First-principles data

Calculations on Ag$_2$Lu in P6/mmm, no. 191 (keeping the LuIn$_2$ lattice) with GGA-PBEsol yield a calculated bandgap energy of 0.00 eV.